Computed values

r²SCAN gives an O atom (bonded to 4 Ga; to 3 Ga without the defect; 3.79 Å from the defect) at interstitial H (charge -1; as a hydroxyl; nearest metals Ga at 2.5 Å, In at 2.7 Å, Ga at 2.7 Å, Ga at 2.9 Å and Ga at 2.9 Å) in amorphous In-Ga-O with In:Ga = 1:5 (remark: not checked against measurements; a learned potential made the glass; metals trap two of the electrons, and in HSE06 such forms are almost never as stable as charge +1; without the cell's charged background, about 0.2 eV higher per unit of positive charge; with the core hole its sign may differ) an O 1s binding energy shift in the initial-state approximation, relative to the O mean in the pristine film of 0.04 eV and an initial-state O 1s core-level binding energy shift relative to the same atom in the defect-free structure of 0.13 eV.
r²SCAN predicts that an O atom (bonded to 3 In and 1 Ga; 2.67 Å from the defect) at an O vacancy holding two H (charge 0; as two H on metals; the missing O was bonded to 2 In and 1 Ga; nearest metals Ga at 2.0 Å, In at 2.0 Å, In at 2.2 Å, Ga at 3.2 Å and Ga at 3.4 Å) in amorphous In-Ga-Zn oxide (In:Ga:Zn = 3:2:1) (remark: not checked against measurements; a learned potential made the glass; with the core hole its sign may differ) has an O 1s binding energy shift in the initial-state approximation, relative to the O mean in the pristine film of -0.10 eV and an initial-state O 1s core-level binding energy shift relative to the same atom in the defect-free structure of 0.14 eV.
r²SCAN predicts that an O atom (bonded to 1 In and 2 Ga; 3.45 Å from the defect) at interstitial H (charge -1; as a hydroxyl; nearest metals Ga at 2.4 Å, Ga at 2.5 Å, Ga at 2.6 Å, Ga at 2.6 Å and In at 2.8 Å) in amorphous In-Ga-O with In:Ga = 1:2 (remark: not checked against measurements; a learned potential made the glass; metals trap two of the electrons, and in HSE06 such forms are almost never as stable as charge +1; includes a lasting rearrangement of the glass; without the cell's charged background, about 0.2 eV higher per unit of positive charge; with the core hole its sign may differ) has an O 1s binding energy shift in the initial-state approximation, relative to the O mean in the pristine film of -0.84 eV and an initial-state O 1s core-level binding energy shift relative to the same atom in the defect-free structure of -0.17 eV.
r²SCAN predicts that an O atom (bonded to 3 In and 1 Ga; 3.39 Å from the defect) at interstitial H (charge +1; as a hydroxyl; nearest metals In at 2.4 Å, In at 2.4 Å, In at 2.7 Å, Ga at 2.7 Å and Ga at 2.9 Å) in amorphous In-Ga-O with In:Ga = 2:1 (remark: not checked against measurements; a learned potential made the glass; without the cell's charged background, about 0.2 eV higher per unit of positive charge; with the core hole its sign may differ) has an O 1s binding energy shift in the initial-state approximation, relative to the O mean in the pristine film of 0.10 eV and an initial-state O 1s core-level binding energy shift relative to the same atom in the defect-free structure of 0.07 eV.
r²SCAN predicts that an O atom (bonded to 1 In, 1 Ga and 1 Zn; 2.72 Å from the defect) at interstitial H (charge +1; as a hydroxyl; nearest metals Ga at 2.4 Å, Zn at 2.6 Å, In at 2.7 Å, Ga at 3.2 Å and Zn at 3.3 Å) in a-InGaZnO₄ at a low density of 4.75 g/cm³ (remark: not checked against measurements; a learned potential made the glass; includes a lasting rearrangement of the glass; without the cell's charged background, about 0.2 eV higher per unit of positive charge; with the core hole its sign may differ) has an O 1s binding energy shift in the initial-state approximation, relative to the O mean in the pristine film of 0.17 eV and an initial-state O 1s core-level binding energy shift relative to the same atom in the defect-free structure of -0.20 eV.
r²SCAN gives an O atom (bonded to 2 Ga and 1 Zn; 3.36 Å from the defect) at an O vacancy (charge +2; the missing O was bonded to 1 In, 1 Ga and 1 Zn; nearest metals Zn at 2.5 Å, In at 2.8 Å, Ga at 2.9 Å, Ga at 3.2 Å and Zn at 3.3 Å) in amorphous mixed oxide of indium, gallium and zinc in the atomic proportions 1:2:1 (remark: not checked against measurements; a learned potential made the glass; without the cell's charged background, about 0.2 eV higher per unit of positive charge; with the core hole its sign may differ) an O 1s binding energy shift in the initial-state approximation, relative to the O mean in the pristine film of -0.37 eV and an initial-state O 1s core-level binding energy shift relative to the same atom in the defect-free structure of 0.12 eV.